Calculated properties

* cubic Co1 H6 La1 Sr1 (110) surface in F$\bar{4}$3m, cubic, slab thickness = 7.7 Å: hybrid DFT (HSE06) theoretical band gap 0.00 eV
* A15 V3Sn in Pm-3n, Sb substituting for Sn, 1 in 8: DFT (r2SCAN) lattice constant a 4.932 Å, mean distance from the doped site to its 12 nearest neighbours 2.746 Å, change in volume per atom -0.206 %
* IrPt3 in Pm-3m, neutral Ir vacancy, 32-atom cell, Ir-rich: BEEF-vdW (remark: doubtful: it includes the strain energy of another functional's geometry) formation energy 0.34 eV
* tetragonal As1 La1 Zr1 in P4/nmm, tetragonal, neutral lanthanum antisite on the zirconium site, 24-atom simulation cell: DFT (r2SCAN) mean outward shift of the defect site's first shell of neighbours 0.102 Å, largest shift of a host atom 0.145 Å